DFT results

PBEsol+DMFT gives Fe2N3Pt3Ti6V [No. 12] a largest persistent d-electron local moment in the paramagnet of 1.153 Bohr magnetons, a maximum instantaneous local moment of a d shell of 2.118 Bohr magnetons and a mass enhancement factor of 1.784.
BEEF-vdW predicts that a P dopant on a N site (P_N) in CCrNNb [No. 123] (1 of 8 replaced) (remark: doubtful: it includes the strain energy of another functional's geometry) has an energy of substitution of 2.15 eV.
TM predicts that Al6NbTi5 [No. 71] has a density of states within about 0.4 eV of the Fermi energy of 0.783 states/eV per atom.
r2SCAN+D3(BJ) gives a Ga dopant on a Sn site (Ga_Sn) in Cd3O8Sn2Zn [No. 44] (1 of 4 replaced) a computed largest E_g near the Fermi energy of 1.018 eV and a computed energy gap between occupied and unoccupied states of 0.000 eV.
r²SCAN predicts that C2TaZr [No. 156] has a lattice constant a of 3.236 Å and a c-axis lattice parameter of 15.88 Å.
GGA-PBEsol gives a Se dopant on a Te site (Se_Te) in Ca3NTe [No. 166] (1 of 7 replaced) a density of states within about 0.4 eV of the Fermi energy of 0.418 states/eV per atom.
optB86b-vdW predicts that the TaZn3 (0001) surface [No. 194] (11.1 Å thick film) has a density of states within about 0.2 eV of the Fermi energy of 0.653 states/eV per atom.
DFT-LDA predicts that MgCd2STe2 [P3m1] (remark: doubtful: it includes the strain energy of another functional's geometry) has an E_f of -0.55 eV per atom.
r2SCAN+SOC predicts that a Nb dopant on a W site (Nb_W) in tungsten diphosphide [No. 12] (1 of 12 replaced) (remark: doubtful: it includes the strain energy of another functional's geometry) has an energy of substitution of -1.09 eV.
r²SCAN gives a Cl dopant on an O site (Cl_O) in OZr3 [No. 167] (1 of 8 replaced) a density of states within about 0.4 eV of the Fermi energy of 0.579 states/eV per atom.
SCAN gives Au3BiSb2Sn3 [No. 1] (remark: doubtful: it includes the strain energy of another functional's geometry) an E_f of -0.07 eV per atom.
GGA-PBEsol predicts that a Mo dopant on a Hf site (Mo_Hf) in Hf6NZr2 [No. 225] (1 of 24 replaced) has a density of states within about 0.4 eV of the Fermi energy of 1.050 states/eV per atom.
HSE gives a neutral Cu vacancy (V_Cu) (site 3 of 3) in Cu9In2Sc [No. 12] (36-atom supercell, referenced to the pure elements) (remark: doubtful: it includes the strain energy of another functional's geometry) a defect formation energy of 0.81 eV.
HSEsol gives Co3Ni2Pt [No. 156] a density of states within about 0.2 eV of the Fermi energy of 0.328 states/eV per atom, a spin polarisation of the electronic states near the Fermi level of -32.28 % and a largest local magnetic moment (spin contribution) of 2.136 Bohr magnetons.
r²SCAN predicts that Ag3La4Sn [No. 139] has a lattice constant a of 5.453 Å, a c-axis lattice parameter of 15.47 Å, a ρ of 7.205 g cm⁻³, a mean nearest-neighbor separation of 3.307 Å and a shortest nearest-neighbor distance of 3.289 Å.
r²SCAN predicts that the (101) surface of Pd2Au2Al [I4/mmm] (8.6 Å film) has a computed E_g of 0.00 eV.